trigonal Hf₃S₅Te (P31m, #157), neutral Fᵢ center, pure-element reservoirs, 27-atom supercell by DFT (LDA) (remark: doubtful: it includes the strain energy of another functional's geometry) -> E_form -2.5 eV
tetragonal Sn₃GeSi₂ (I-4m2, #119), neutral V_Sn center (next to 2 Ge and 2 Si), pure-element reservoirs, 30-atom supercell by SevenNet-l3i5 (machine-learned potential) -> E_form 2.0 eV
tetragonal PbCs₂Cl₂At₂ (I4/mmm, #139), neutral Cl_At center, pure-element reservoirs, 35-atom supercell by hybrid DFT (HSE06) (remark: doubtful: it includes the strain energy of another functional's geometry) -> E_form -0.4 eV
CsCl-type FeCo, neutral Fe_Co center, supercell size: 32 atoms, chemical potential limit: Fe-rich by LAK (remark: doubtful: it includes the strain energy of another functional's geometry) -> E_form -0.1 eV
monoclinic La₃Sr₃Si₄ (C2, #5), neutral Sr_La center (site 1 of 2), pure-element reservoirs, 30-atom supercell by MACE-MPA-0 (machine-learned potential) -> E_form 0.6 eV
monoclinic Cu₇Au₅ (C2/m, #12), neutral V_Cu center (site 4 of 4), supercell size: 36 atoms, chemical potential limit: Au-rich by BEEF-vdW (remark: doubtful: it includes the strain energy of another functional's geometry) -> E_form 0.5 eV
orthorhombic potassium calcium chloride (Cmcm, #63), neutral Cuᵢ center, pure-element reservoirs, 30-atom supercell by DFT-PBEsol (remark: doubtful) -> E_form 3.6 eV
triclinic MnAgLi₂Cl₆ (P1, #1), neutral Ag_Li center (site 2 of 2), pure-element reservoirs, 30-atom supercell by DFT (r2SCAN) -> E_form 2.9 eV